[rVV10+SOC] UNI [P4/nmm], sheet, 1 layer (remark: doubtful): work function = 4.40 eV
[GGA-PBEsol] In2BPAs2 (100) surface [Imm2], d_slab = 7.6 Å: work function = 4.53 eV
[r²SCAN] Sb6S4Te5, neutral Sb vacancy (site 5 of 6) in a sheet, 30-atom cell (remark: doubtful): work function = 5.28 eV
[HSE] YPd2Si2 (100) surface [I4/mmm], d_slab = 8.2 Å: work function = 4.31 eV
[WC] Ca2YGa6 (10-10) surface [P6/mmm], d_slab = 6.3 Å: work function = 3.92 eV
[r²SCAN] CsCl-type LaAg (110) surface [Pm-3m], d_slab = 8.0 Å: work function = 2.96 eV
[GGA-PBEsol] Y2ScRh3 [Cmmm], (010) surface, 14.1 Å film: work function = 3.48 eV
[r²SCAN+rVV10] SrY2Ni4Ga2 (001) surface [C2/m], d_slab = 7.8 Å: work function = 3.18 eV
[HSE] Sc4AsTe3 [I4/mmm], (100) surface, 8.5 Å film: work function = 3.09 eV
[TM] Sc6GeS5 [C2/m], (010) surface, 16.5 Å film: work function = 2.99 eV
[HSE] La2Cu2Ga (100) surface [Immm], d_slab = 6.4 Å: work function = 3.07 eV
[r²SCAN+SOC] Zr2ZnN (100) surface [Cmcm], d_slab = 8.1 Å: work function = 3.13 eV